formula & space group & system & theory & change of the cell's net moment with one Cd atom added [μB] \\
\hline
MgHgSeS & R3m & interstitial Cd & r²SCAN+rVV10 & 0.00 \\
Hg2CdTe2S & Cmc21 & interstitial Cd & r²SCAN+rVV10 & 0.00 \\